Simulation summary

10^19.2 cm⁻³ Al-doped 4H-SiC from growth at 1600 °C and anion share 1
functional: VASP (PBEsol with hybrid band edges)
base-10 logarithm of the hole concentration per cm³: 16.80
acceptor level above the valence band maximum: 0.354 eV
log10 of the solubility limit in cm⁻³: 19.46
supersaturation of the dopant: -0.162 eV